DFT results

crystal; symmetry; theory; result
Rb3AlO3; C2/m; GW (G₀W₀@r2SCAN); "calculated smallest direct gap 5.43 eV; quasiparticle residue at the top of the valence band 0.77; Z_CBM 0.86; calculated band gap in the presence of spin-orbit coupling 5.43 eV; calculated direct gap Eg,dir with spin-orbit coupling included 5.43 eV"
Tl2GeI2Cl2; I4/mmm; DFT-HSE06; "calculated smallest direct gap 1.93 eV; calculated band gap in the presence of spin-orbit coupling 1.87 eV; calculated direct gap Eg,dir with spin-orbit coupling included 1.87 eV"